Simulation summary

When monoclinic InAl5 (C2/m, no. 12) is calculated with SevenNet-l3i5 (machine-learned potential), the E_f is 0.1 eV/atom.